Calculated properties

[DFT-r2SCAN] tetragonal RbHS (I4mm), with the lattice vectors of CsHS: calculated bandgap = 3.14 eV